| compound | symmetry | system | theory | remark | calculated band gap [eV] | experimental value |
|---|---|---|---|---|---|---|
| MgMnNb$_6$ | No. 200 | -2.4% uniaxial strain along [111], other dimensions held | hybrid DFT (HSE06) | - | 0.00 | - |
| anticotunnite Mg$_2$Si | - | at 4 GPa | hybrid DFT (HSE06) | - | 0.00 | Mg2Si (cubic, Fm-3m) at ambient pressure: band gap = 0.77 eV |
| Pb$_3$Pt$_2$Se$_3$Te$_2$ | No. 166 | - | DFT (r2SCAN) | - | 0.00 | - |
| NiLa$_2$O$_4$ | No. 139 | +1.8% shear strain between [100] and [001] | DFT (PBEsol) | not the ground state | 0.00 | unstrained NiLa2O4 (K2NiF4 type, I4/mmm): band gap = 4.0 eV |
| GaBN$_2$ | No. 187 | at 1 GPa | GW (G₀W₀@r2SCAN) | - | 2.80 | - |
| Fe$_2$NbB$_4$ | No. 71 | - | DFT (PBEsol) | - | 0.00 | - |
| Ga$_4$SeS$_3$ | No. 12 | C2/m order with 50% unlike pairs | revM06 | - | 3.81 | - |
| IrCu5 | Cmmm | - | DFT (r2SCAN) | - | 0.00 | - |
| Ag$_3$CuLaSi$_2$ | No. 38 | +1.5% biaxial strain in the (001) plane | DFT (r2SCAN) | - | 0.00 | - |
| NbAu$_3$Te$_4$ | No. 46 | - | revTPSS | - | 0.00 | - |
| NiZr$_2$As$_2$ | No. 194 | - | DFT (PBEsol) | - | 0.00 | - |
| Mn$_6$SiGeC$_2$ | No. 121 | +2% biaxial strain in the (001) plane | hybrid DFT (HSE06) | doubtful: it relaxed to a cell whose proportions differ from the given one's by over 8% | 0.00 | - |
| TlYbF3 | Pm-3m | on the lattice of CsYbF3 | DFT (r2SCAN) | 4f levels left out | 4.87 | - |
| PbSnSi$_4$CGe$_5$ | No. 146 | - | LAK | - | 0.00 | - |
| W$_2$NiCoP$_4$ | No. 164 | +1.5% shear strain between [0001] and [1-100] | PBEsol+DMFT | - | 0.00 | - |
| AuMo$_2$ | No. 139 | at 20 GPa | HSEsol | - | 0.00 | - |